Simulation summary

Within optB88-vdW//rev-vdW-DF2, the splitting of surface-bound AlH(CH₃)₂ into surface-bound Al(CH₃)₂ and H on the Al/Rh-terminated (110) face of RhAl already carrying 5.9 adsorbed chlorine atoms per square nanometer (A = 1.01 nm²) (remark: the same calculation in rev-vdW-DF2 missed its lab check on clean surfaces' barriers; a bond is so stretched that an adsorbate may be little more than its pieces; the layer rearranges into a higher form than its reference, and a lower one may exist; it may split as it lands) is found to have a forward barrier Ea,fwd, referenced to the adsorbed reactant of 0.06 eV.